Calculated properties

Calculations on the Hf–P complex (Hf_Si–P_Si) in β-silicon nitride (charge +1, atom: N with 1 P at 1.60 Å, 1 Si at 1.73 Å and 1 Hf at 2.04 Å, 1.6 Å from the defect) with r²SCAN ΔSCF (remark: such values missed their lab check) yield a nitrogen 1s core-electron binding energy minus its value at the same site in the defect-free lattice of 0.69 eV, a N 1s binding energy minus its site-averaged value in the defect-free lattice of 0.38 eV, an initial-state N 1s binding-energy shift with respect to the corresponding site in the pristine crystal of 0.82 eV and a final-state contribution to the N 1s core-level shift relative to the same site in the perfect crystal of -0.13 eV.

Calculations on the Hf–H complex (Hf_Al–H_i) in wurtzite aluminum nitride [P6_3mc, #186] (charge 0, atom: N with 4 Al at 1.91 to 1.94 Å, 3.0 Å from the defect) with HSE06 ΔSCF on r²SCAN geometries (remark: such values missed their lab check) yield a change in nitrogen 1s binding energy from its perfect-crystal value of 0.32 eV.

Calculations on an N atom (in C2H6N; bonded to 2 C, and to 2 Cu of the surface) of reacted Sn(NMe2)4 (split into C6H18N3Sn (on Cu) and C2H6N (on Cu)) on uncovered (100) face of copper (0.99 nm⁻² coverage) with RPBE ΔSCF on r²SCAN+rVV10 geometries (remark: not checked against measurements; other products may be lower) yield a N 1s BE shift vs. N bonded to 2 C and Sn in Sn(NMe2)4(g) (WF of adsorbate-free surface added) of -1.21 eV.